Calculated properties

PBEsol on HSE06 geometries predicts that a complex of Ca incorporated on the Al sublattice and Zr incorporated on the Al sublattice (Ca_{Al}–Zr_{Al}) in wurtzite AlN (charge -1, spin 1/2, about Cs symmetry, nucleus: Ca with 4 N at 2.19 to 2.26 Å, part of the defect, 3.23 Å from the atom with the most spin) (remark: the isotropic part lacks core polarization) has a ⁴³Ca Fermi-contact hyperfine constant of 0.31 MHz and an anisotropic ⁴³Ca hyperfine constant b (A∥ = a + 2b) of -0.75 MHz.
r2SCAN on HSE06 geometries predicts that Ca on Ga's site next to interstitial Li in beta-Ga2O3 [C2/m] (charge +1, spin 1/2, on the Ga site with 6 O at a mean 2.00 Å, about C1 symmetry, nucleus: Ca with 6 O at 2.14 to 2.31 Å, part of the defect, 2.31 Å from the atom with the most spin) (remark: the isotropic part lacks core polarization) has a ⁴³Ca Fermi-contact hyperfine constant of 2.66 MHz and an anisotropic ⁴³Ca hyperfine constant b (A∥ = a + 2b) of -0.37 MHz.
PBEsol on HSE06 geometries gives a complex of Ca incorporated on the Hf sublattice and W incorporated on the Hf sublattice (Ca_{Hf}–W_{Hf}) in monoclinic HfO2 (charge +1, spin 1/2, about C1 symmetry, nucleus: Ca with 7 O at 2.22 to 2.43 Å, part of the defect, 2.27 Å from the atom with the most spin) (remark: this charge is never the stable one; the isotropic part lacks core polarization) a ⁴³Ca Fermi-contact hyperfine constant of 0.42 MHz and an anisotropic ⁴³Ca hyperfine constant b (A∥ = a + 2b) of -0.50 MHz.